Calculated properties

When electron carriers in BiTeI in P3m1, #156 is calculated with HSE06+SOC, the thermoelectric power at room temperature and a carrier density of 1e+18 cm⁻³ is -345 μV K⁻¹, the thermoelectric power at room temperature and a carrier density of 1e+19 cm⁻³ is -152 μV K⁻¹ and the thermoelectric power at room temperature and a carrier density of 1e+20 cm⁻³ is -50 μV K⁻¹.
When Pd3Bi2S2 in I213, #199 is calculated with PBEsol+SOC, the temperature coefficient of resistivity at room temperature is 0.35 % per K, the electrical resistivity at 77 K is 13 μΩ·cm, the 8 nm wire resistivity at room temperature along the best of three axes is 98 μΩ·cm, the current-weighted electron mean free path at room temperature is 7.1 nm, the Drude lifetime τD at room temperature is 11 fs and the electronic contribution to the thermal conductivity at room temperature (Wiedemann–Franz law) is 12 W/(m K).